Simulation summary

- MgZnSi (space group F-43m): r²SCAN mean Bader basin volume (Mg) 6.3 Å³, mean Bader basin volume (Zn) 18.6 Å³, mean Bader basin volume (Si) 30.8 Å³
- Ba2PdAg (space group P21/m): r²SCAN mean Bader basin volume (Ba) 31.6 Å³, mean Bader basin volume (Pd) 35.8 Å³, mean Bader basin volume (Ag) 34.8 Å³
- VCrFeSi (space group F$\bar{4}$3m, #216): r²SCAN mean Bader basin volume (V) 9.3 Å³, mean Bader basin volume (Cr) 10.6 Å³, mean Bader basin volume (Fe) 12.1 Å³, mean Bader basin volume (Si) 13.4 Å³
- CsAmTe$_2$ (space group R$\bar{3}$m, #166): r2SCAN+rVV10 mean Bader basin volume (Cs) 40.9 Å³, mean Bader basin volume (Am) 23.6 Å³, mean Bader basin volume (Te) 49.5 Å³